Simulation summary

With hybrid DFT (HSE06), we obtain for Si on Al's site next to a vacancy of N in wurtzite AlN (P63mc) (charge -3, spin 1/2, about Cs symmetry, nucleus: Al with 3 N at 1.91 to 1.93 Å and 1 Si at 2.35 Å, 2.35 Å from the atom with the most spin) (remark: the isotropic part lacks core polarization) an isotropic hyperfine parameter a for ²⁷Al of -29.0 MHz and a ²⁷Al anisotropic hyperfine constant b (A∥ = a + 2b) of 1.49 MHz. Calculations on a defect pair of a Zn-on-Al substitution and a Zn-on-Al substitution (ZnAl–ZnAl) in α-Al2O3 (charge 0, spin 1, about Ci symmetry, nucleus: Al with 6 O at 1.84 to 2.00 Å, 1.85 Å from the atom with the most spin, mean of 2 alike) with DD-PBE0 on HSE06 geometries (remark: HSE06, which gave the structure, may spread the hole too far; the isotropic part lacks core polarization) yield an isotropic hyperfine parameter a for ²⁷Al of -11.1 MHz and a ²⁷Al anisotropic hyperfine constant b (A∥ = a + 2b) of 0.65 MHz.